{"compound": "Q³ α-cristobalite SiO₂(101) surface (4.9 SiOH nm⁻²)", "system": "band of the Si-O stretch of OH bonded to Si (mixed with the motion of the slab's own bonds; 2 modes per cell) at the reacting site after the step O-HfCl3* + tBuOH → O-HfCl2(OtBu)* + HCl (earlier: HfCl4 binds at O-H and loses Cl as HCl), 1.6 nm² per periodic cell", "method": "r2SCAN+rVV10", "remark": "such values missed their lab check in r2SCAN+rVV10; the product may have lower forms", "harmonic vibrational frequency (intensity-weighted average) [cm-1]": 968, "harmonic vibrational frequency upon H-to-D isotopic substitution [cm-1]": 961}